Computed values

CH2CH adsorbed on Ir(111) already carrying 3.9 CH3C adsorbates per square nanometre (slab area 1.03 × 10⁻¹⁴ cm² per cell) was studied in rev-vdW-DF2, where its shortest adsorbate-to-substrate C–Ir bond distance equals 2.07 Å, its d(C–H) in the adsorbate equals 1.10 Å and its d_C–C of the adsorbed species equals 1.48 Å.